PBEsol gives VNi5As in P4/mmm (remark: without LO-TO splitting) a highest zone-center phonon frequency of 302 cm⁻¹.
PBEsol gives Ba2HfO4 in I4/mmm (+0.5% biaxial strain in the (110) plane) (remark: without LO-TO splitting) a highest zone-center phonon frequency of 545 cm⁻¹.
SevenNet-l3i5 (machine-learned potential) gives tetragonal GeNi3Pd3Si5 in #99 (remark: doubtful: it relaxed to a cell whose proportions differ from the given one's by over 8%; without LO-TO splitting) a highest zone-center phonon frequency of 440 cm⁻¹.
PET-OMat-S (machine-learned potential) gives rhombohedral CoCuLa2O6 in #148 (remark: without LO-TO splitting) a highest zone-center phonon frequency of 523 cm⁻¹.
MACE-MPA-0 (machine-learned potential) predicts that rhombohedral CdHg4Se2Te3 in #160 (remark: without LO-TO splitting) has a highest zone-center phonon frequency of 152 cm⁻¹.
PET-OMAD-S (machine-learned potential) predicts that orthorhombic Hf3N6W in #36 (remark: without LO-TO splitting) has a highest zone-center phonon frequency of 936 cm⁻¹.
AM05 gives cubic MoRu2Zn in #225 (remark: without LO-TO splitting) a highest zone-center phonon frequency of 236 cm⁻¹.
PBEsol gives tetragonal CrV7 in #139 (remark: without LO-TO splitting) a highest zone-center phonon frequency of 286 cm⁻¹.